At the PBEsol ΔSCF on r2SCAN geometries level, the Zr-N pair (Zr_Hf–N_i) in m-HfO2 (charge +1, atom: N with 2 O at 1.46 to 1.51 Å, 1 Zr at 2.16 Å and 1 Hf at 2.45 Å, part of the defect) (remark: such values missed their lab check) shows a ΔEB(N 1s) relative to N_O (q = -1) of 5.34 eV.